Calculated properties

Within r²SCAN, a Ga atom (bonded to 4 O; 3.67 Å from the defect) at an O vacancy holding two H (charge +2; as one H on metal and a hydroxyl; the missing O was bonded to 2 Ga and 1 Zn; nearest metals Zn at 1.7 Å, Ga at 1.8 Å, Ga at 3.1 Å, Ga at 3.3 Å and Ga at 3.3 Å) in amorphous Ga-Zn mixed oxide with a molar Ga-to-Zn ratio of 2:1 (remark: such values missed their lab check; a learned potential made the glass; includes a lasting rearrangement of the glass) is found to have a C_Q(⁷¹Ga) of -15.6 MHz and an asymmetry ηQ of the quadrupole coupling tensor of 0.79.
A Ga atom (bonded to 4 O; 3.52 Å from the defect) at an O vacancy (charge 0; the missing O was bonded to 1 In and 2 Ga; nearest metals Ga at 1.2 Å, In at 2.2 Å, Ga at 2.6 Å, Ga at 2.8 Å and Ga at 3.5 Å) in amorphous In-Ga mixed oxide with a molar In-to-Ga ratio of 1:2 was studied in r²SCAN (remark: such values missed their lab check; a learned potential made the glass), where its C_Q(⁷¹Ga) equals 27.5 MHz and its asymmetry ηQ of the quadrupole coupling tensor equals 0.53.